First-principles data

crystal, symmetry, system, theory, remark, result
Pt₇Cu, No. 225, "Re on the Pt site (next to 12 Pt), 1 in 28", DFT (PBEsol), -, density of states within about 0.4 eV of the Fermi level 1.035 states/eV per atom
MnCu₂Zn₆, No. 12, -, MACE-MPA-0 (machine-learned potential), not the ground state, volume 14 Å³/atom
diarsenic pentasulfide (As₂S₅), No. 43, "Te on the S site (next to 2 As), 10% Te", HSE06 hybrid DFT, doubtful, change in volume per atom 3.507 %
Mg2Ni3Si, R-3m, "neutral Ni-on-Si antisite, 24-atom cell, from the pure elements", HSE06 hybrid DFT, doubtful: it includes the strain energy of another functional's geometry, formation energy 2.4 eV
TlCrVI₆(112̄0) slab, No. 149, 3.5 Å film, HISS, -, net magnetic moment 0.7 μB/atom
ScPt₂In, No. 123, -, SCAN+rVV10, doubtful: it includes the strain energy of another functional's geometry, formation energy -1.1 eV/atom
Ca6RhPt, P-31c, "neutral Rh vacancy, 32-atom cell, from the pure elements", vdW-DF-cx, doubtful: it includes the strain energy of another functional's geometry, formation energy 1.0 eV
Bi₈Se₅S, No. 12, -, r2SCAN+D3(BJ), doubtful: it includes the strain energy of another functional's geometry, formation energy -0.3 eV/atom